tetragonal GaMnGe (space group P4/nmm, #129), point defect Zr(Mn), with 12.5% zirconium / DFT (PBEsol) / density of states within about 0.4 eV of the Fermi energy 0.500 states/eV per atom / degree of spin polarisation around E_F -2.41 % / net spin magnetisation per cell 14.74 μB / maximum spin magnetic moment on a single atom 2.296 μB
rhombohedral CdZnGe2O6 (space group R3, #146) / DFT (PBEsol) / hole eff. mass (directional harmonic avg.) 1.855 mₑ / excess enthalpy over a mechanical mixture of R3c ZnGeO3 and R3c CdGeO3 21.57 meV per atom